hybrid DFT (HSE06) predicts that the (100) surface of KBiP2S6 in P21 (ending in S over S, from the bulk band edges) has an EA of 3.63 eV. r2SCAN+rVV10 gives ordered Hg₀.₅Cd₀.₅Te(10-10) in P3m1, #156 (terminated by HgTe over CdTe, from the bulk band edges) an IP of 5.31 eV. DFT (r2SCAN) predicts that the (101) surface of SrRu2As2 in I4/mmm (ending in As over Ru) has a vacuum work function of 4.38 eV. DFT (r2SCAN) predicts that V_Ru[0] in TiRuP in P-62m, #189 (Ru-rich) has an E_f of 1.18 eV.